Calculated properties

Q: What does r²SCAN give for K₂CdSiTe₄ in I-42m, no. 121 ((110)-plane biaxial strain: +1%)?
A: The energy relative to the unstrained cell is 0.951 meV/atom and the mean in-plane stress, positive in tension is 0.446 GPa.

Task: estimate the GGA-PBEsol result for Te₂SeSO₈ in Cm, no. 8 (uniaxial strain ∥ [010]: +1%).
Answer: energy relative to the unstrained cell 0.912 meV/atom and uniaxial stress, positive in tension 2.212 GPa

Q: What does rigid-ion Morse (force field) give for ZnGeO₃ ilmenite (+4.5% shear, axes [1-100] and [0001])?
A: The energy relative to the unstrained cell is 3.416 meV/atom and the shear stress is 2.450 GPa.

Q: What does PET-OMat-S (machine-learned potential) give for HfZr₄N₅ in I4/mmm, no. 139 ((110)-plane biaxial strain: +1.5%)?
A: The energy relative to the unstrained cell is 8.774 meV/atom and the mean in-plane stress, positive in tension is 7.472 GPa.